First-principles data

geikielite (magnesium titanate) [R$\bar{3}$], -1% biaxial strain in the (0001) plane by PBE → lattice strain perpendicular to the (0001) planes 0.652 %
trigonal barium cadmium tantalate (Ba$_{3}$CdTa$_{2}$O$_{9}$) [P$\bar{3}$m1], +1.5% biaxial strain in the (0001) plane by PBE → lattice strain perpendicular to the (0001) planes -1.117 %
CdInAlO4 [R3m], -0.75% biaxial strain in the (0001) plane by PBEsol → lattice strain perpendicular to the (0001) planes 0.653 %
rhombohedral Sc$_{5}$Y$_{2}$N$_{7}$ [R$\bar{3}$m], -1.5% biaxial strain in the (0001) plane by r2SCAN → lattice strain perpendicular to the (0001) planes 0.660 %
Ba2LaTaO6 [R-3], +1% biaxial strain in the (0001) plane by PBE → lattice strain perpendicular to the (0001) planes -0.924 %
hexagonal MoZrP [P$\bar{6}$2m], -0.8% biaxial strain in the (0001) plane by PBEsol → lattice strain perpendicular to the (0001) planes 0.639 %
trigonal ZnCdMgS$_{3}$ [P3m1], -1.2% biaxial strain in the (0001) plane by PBE → lattice strain perpendicular to the (0001) planes 0.864 %
Ga₄TeSeS₂ [P3m1, no. 156], -0.8% isotropic strain within the (0001) plane by PBE+D3(BJ) → lattice strain perpendicular to the (0001) planes 0.462 %
Mo2SeTe3 [P-6m2], -1% biaxial strain in the (0001) plane by rev-vdW-DF2 → lattice strain perpendicular to the (0001) planes 0.483 %
hexagonal lanthanum oxide [P$\bar{3}$m1], +0.5% biaxial strain in the (0001) plane by PBE → lattice strain perpendicular to the (0001) planes -0.601 %
rhombohedral MnTaB$_{4}$ [R3m], +2% biaxial strain in the (0001) plane by PBEsol → lattice strain perpendicular to the (0001) planes -0.992 %
delta3-molybdenum mononitride, -1% biaxial strain in the (0001) plane by PBEsol → lattice strain perpendicular to the (0001) planes 0.605 %
Sn3SiO8 [R-3], +1.6% biaxial strain in the (0001) plane by PBEsol → lattice strain perpendicular to the (0001) planes -0.815 %
hexagonal GaInSeTe [P$\bar{6}$m2], +1% biaxial strain in the (0001) plane by PBE+D3(BJ) → lattice strain perpendicular to the (0001) planes -0.649 %
hexagonal molybdenum phosphide, -1.5% biaxial strain in the (0001) plane by PBEsol → lattice strain perpendicular to the (0001) planes 0.980 %
Mo2SSe2Te [P3m1], +1.5% biaxial strain in the (0001) plane by rev-vdW-DF2 → lattice strain perpendicular to the (0001) planes -0.684 %